r²SCAN run on Sr2FeRuO4 in I4/mmm finished: formation energy = -2.05 eV per atom
r²SCAN run on CuMnSeI in P4/nmm finished: formation energy = -0.54 eV per atom
PBE run on lutetium niobate (LuNbO4) in P2/c finished: formation energy = -3.11 eV per atom
r²SCAN+U run on zinc ferrite (ZnFe2O4) in P4_122 finished: formation energy = -1.69 eV per atom; vs measured: ZnFe2O4 (franklinite, Fd-3m): formation enthalpy = -1171.9 kJ/mol (298 K)
r²SCAN run on Be3BC in Cmcm, no spin finished: formation energy = -0.10 eV per atom
r²SCAN run on CuWO3F2 in Cc finished: formation energy = -2.10 eV per atom
r²SCAN+rVV10 run on ordered Cs1.5Na1.5Sb in P-4m2 finished: formation energy = -0.52 eV per atom
r²SCAN run on LiNdMg2 in Fm-3m finished: formation energy = -0.02 eV per atom
PBE run on Eu2NbMoN4 in P2/m finished: formation energy = -0.95 eV per atom
r²SCAN run on Eu4Be3Si5 in P-6m2 finished: formation energy = -0.54 eV per atom
r²SCAN run on MnFeIr2 in I4/mmm finished: formation energy = -0.28 eV per atom
PBE run on W5Ge3 in I4/mcm finished: formation energy = 0.20 eV per atom